Simulation summary

formula, symmetry, case, theory, average distance from each atom to its closest neighbor [Å], vertical distance between the film's topmost and bottommost nuclei [Å], shortest interatomic distance [Å]
titanium niobium nitride Ti2NbN3, "I4/mmm, tetragonal", "(0 0 1)-oriented surface, 12.8 Å slab", PBEsol, 2.070, 10.81, 1.992